Q: What does r²SCAN on HSE06 geometries give for the Sc–vacancy complex (Sc_Mg–v_Mg) in MgO (charge +2, spin 3/2, about C2v symmetry, nucleus: Sc with 6 O at 2.05 to 2.17 Å, part of the defect, 3.57 Å from the atom with the most spin) (remark: transition-metal guests' couplings missed their lab check)?
A: The Fermi contact hyperfine coupling of ⁴⁵Sc is -0.44 MHz and the (A∥ − a_iso)/2 for the ⁴⁵Sc nucleus is 0.15 MHz.

Q: What does PBEsol on HSE06 geometries give for Ga on Zr's site next to Sc on Zr's site in monoclinic ZrO2 in P21/c (charge -1, spin 1/2, about C1 symmetry, nucleus: Sc with 7 O at 2.06 to 2.29 Å, part of the defect, 2.29 Å from the atom with the most spin) (remark: transition-metal guests' couplings missed their lab check; this charge is never the stable one)?
A: The Fermi contact hyperfine coupling of ⁴⁵Sc is -8.54 MHz and the (A∥ − a_iso)/2 for the ⁴⁵Sc nucleus is 0.31 MHz.

Q: What does DD-PBE0 on HSE06 geometries give for the Sc–Sc complex (Sc_Hf–Sc_Hf) in monoclinic HfO2 in P2_1/c, #14 (charge -1, spin 1/2, about C1 symmetry, nucleus: Sc with 7 O at 2.06 to 2.26 Å, part of the defect, 2.14 Å from the atom with the most spin) (remark: transition-metal guests' couplings missed their lab check; this charge is never the stable one)?
A: The Fermi contact hyperfine coupling of ⁴⁵Sc is -13.8 MHz and the (A∥ − a_iso)/2 for the ⁴⁵Sc nucleus is 0.41 MHz.